Task: estimate the r²SCAN result for the Sc6N5 (110) surface [C2/m] (9.1 Å thick film).
Answer: mean distance to the nearest neighbour 2.110 Å, distance between the film's outermost nuclei 8.174 Å and shortest distance between two atoms 2.029 Å

Q: What does r²SCAN give for the InTeS2 (10-10) surface [R-3m] (6.5 Å thick film)?
A: The work function is 5.24 eV.

Task: estimate the r²SCAN result for Hf2TiCrN4 [I-4m2] (remark: doubtful).
Answer: density of states within about 0.4 eV of the Fermi level 0.378 states/eV per atom

Q: What does r²SCAN+SOC give for the (100) surface of Pt2AgZn2 [P4/mbm] (11.0 Å film)?
A: The density of states within about 0.2 eV of the Fermi level is 0.256 states/eV per atom.

Q: What does r²SCAN give for Ga_Mg (site 2 of 2) in Mg3V2O8 [Cmce] (1 out of 6)?
A: The substitution energy is 3.34 eV.

Task: estimate the rVV10 result for the (110) surface of Rb2PtH6 [Fm-3m] (11.9 Å film).
Answer: ionization potential 5.63 eV

Q: What does PET-OMat-S (machine-learned potential) give for IrPt11Ag4 [Amm2] (small pair separation)?
A: The interaction energy of the pair (negative for attraction) is -0.055 eV.

Q: What does vdW-DF3-opt1 give for the (100) surface of In6Ga2Bi [C2/m] (9.6 Å film) (remark: doubtful: it includes the strain energy of another functional's geometry)?
A: The surface energy is 0.51 J/m².

Task: estimate the r²SCAN result for Al_Zn (site 1 of 2) in Cd2Hg3Zn3S8 [P-4] (1 out of 6).
Answer: lattice constant a 5.754 Å, lattice constant c 11.34 Å, mean distance from the doped site to its 4 nearest neighbours 2.279 Å and change in volume per atom 1.115 %

Task: estimate the PET-OMAD-S (machine-learned potential) result for H_i× in Ba2GeNAs [P21/m] (40-atom supercell, elemental reference states).
Answer: formation energy -0.28 eV

Task: estimate the LAK result for AgAuIn2Sn2 [P-4m2] (remark: doubtful).
Answer: density of states within about 0.4 eV of the Fermi level 0.323 states/eV per atom

Task: estimate the r²SCAN+rVV10 result for I_Te× in Cs2TeCl4I2 [I4/mmm] (36-atom supercell, elemental reference states) (remark: doubtful: it includes the strain energy of another functional's geometry).
Answer: formation energy 2.52 eV